Compound, Space group, Case, Functional, Remark, Volume [Å³/atom]
HfGeSi2O8, #12, -, SevenNet-0 (machine-learned potential), -, 9.5
NbW3S8, #44, -1% isotropic strain within the (010) plane, r²SCAN+D3(BJ), -, 17.9
Cd3ZnSSe3, #8, -, PET-OMAD-S (machine-learned potential), -, 25.7
Zr2Ti2CN3, R3m, -, r2SCAN, -, 11.0
CoAuSi2, Pmn21, -, SevenNet-0 (machine-learned potential), doubtful: it relaxed to a cell whose proportions differ from the given one's by over 8%, 14.2
NaBiS2, P4/mmm, -, r2SCAN, -, 22.8
V4S3Se2Te3, P3m1, -, PBE+D3(BJ), -, 19.6
Cs4TlF5, C2/m, -, PBEsol, -, 24.3